DFT results

PET-MAD-S 1.6 (machine-learned potential) predicts that MgP3 (R-3m, rhombohedral) has an average volume per atom of 19.7 Å^3/atom.
r²SCAN predicts that Sc5Ga3N8 (Pmmm) has a calculated minimum direct band gap of 1.095 eV.
GFN1-xTB (tight binding) predicts that Si2CGe (P3m1, trigonal) (ε_biax = +2.4% in the (0001) plane) has an average volume per atom of 17.2 Å^3/atom.
GGA-PBEsol predicts that Mo2GaC MAX phase has a density of states N(E) averaged over approximately E_F ± 0.2 eV of 0.558 states/eV per atom and a ΔE relative to R3m of -1.98 meV per atom.